Simulation summary

With the relaxation of a second structure type (r2SCAN), we obtain for HgF2 (P42/mnm) a computed change of the functional's gap to the fluorite form of -0.16 eV and a change of volume to the fluorite form of -14.8 %.